4-atom Mn cluster on the bare MgO(100) surface, non-reacted adsorption configuration; GGA-PBEsol (remark: the same calculation in r2SCAN+rVV10 missed its lab check); ΔE(upright or heaped − flat-lying): -0.32 eV
Pt_4 cluster supported on a MoSe2 monolayer, non-reacted adsorption configuration; GGA-PBEsol (remark: the same calculation in r2SCAN+rVV10 missed its lab check); ΔE(upright or heaped − flat-lying): -1.34 eV
a 5-atom Mn cluster on Mo(110), unreacted with the surface; r2SCAN+rVV10 (remark: this method missed its lab check); ΔE(upright or heaped − flat-lying): 1.38 eV
5-atom Ti cluster on bare CoSi2(111), ending in a Si-Co-Si trilayer, non-reacted adsorption configuration; RPBE (remark: the same calculation in r2SCAN+rVV10 missed its lab check; a larger cell may hold a lower, longer shape; the flat form may be barely stable, or a saddle; the flat form isn't level); ΔE(upright or heaped − flat-lying): 2.55 eV
a 5-atom In cluster on Rh(111), unreacted with the surface; RPBE (remark: the same calculation in r2SCAN+rVV10 missed its lab check; the program warned about an electronic state); ΔE(upright or heaped − flat-lying): 0.84 eV
a 2-atom Sb cluster on monolayer 1T-PtSe2, unreacted with the surface; GGA-PBEsol (remark: the same calculation in r2SCAN+rVV10 missed its lab check); ΔE(upright or heaped − flat-lying): 0.30 eV
6-atom Nb cluster on the bare RuAl(110) surface, non-reacted adsorption configuration; r2SCAN+rVV10 (remark: this method missed its lab check; the slab's magnetism may be an artefact); ΔE(upright or heaped − flat-lying): 0.98 eV
Fe_4 supported on single-layer h-BN, non-reacted adsorption configuration; GGA-PBEsol (remark: the same calculation in r2SCAN+rVV10 missed its lab check; the flat form isn't level); ΔE(upright or heaped − flat-lying): -0.02 eV